When beta-BiI (space group C2/m) ((001) biaxial strain, ε = +3%) is calculated with PBE+D3(BJ) (remark: doubtful), the hole mass (harmonic mean over directions) is 0.523 m_e.